Simulation summary

At the DFT (r2SCAN) level, Ba5SrTi4O14 [Amm2] (+1% uniaxial strain along [001], other dimensions held) shows an average nearest-neighbor distance of 2.172 Å, a min. Sr–1NN distance of 2.638 Å and a maximum first-shell bond length around strontium of 2.865 Å. According to HSE06+D3, C2HgN2Se2 [C2/m] (on the lattice of C2HgN2S2) has an average nearest-neighbor distance of 1.538 Å and an average first-shell bond length around the Se site of 1.800 Å. According to DFT (r2SCAN), Al3Cu4 [I4/mmm] (+1% uniaxial strain along [001], other dimensions held) has an average nearest-neighbor distance of 2.528 Å, a min. Al–1NN distance of 2.504 Å and a maximum first-shell bond length around aluminum of 3.100 Å. According to DFT (r2SCAN), V4O5 [I4/m] (on the lattice of Ti4O5) has an average nearest-neighbor distance of 2.029 Å and a mean V-site bond distance (CN = 6) of 2.067 Å.